{"compound": "Mg4S3Te", "space_group": "R3m", "method": "DFT (LDA)", "energy of formation [eV per atom]": -1.2}
{"compound": "TaNi5", "space_group": "F-43m", "system": "+1.2% uniaxial strain along [111]", "method": "HSEsol", "density of states within about 0.2 eV of the Fermi level [states/eV per atom]": 0.429, "energy relative to the unstrained cell [meV/atom]": 1.103, "uniaxial stress, positive in tension [GPa]": 3.209}